First-principles data

| formula | case | functional | remark | formation energy from the neutral site as built, charge 0 [eV] |
|---|---|---|---|---|
| regular Si atom (as a self-trapping site) near the interface of HfO2/SiO2 on Si(001) (model 2) | 1.9 Å into the amorphous SiO2 from interface 1, the upper (001) face of Si against SiO2, at a site bonded to 4 O, Fermi level at the VBM of Si | hybrid DFT (HSE06) | one site in one model; not checked against measurements | 0.00 |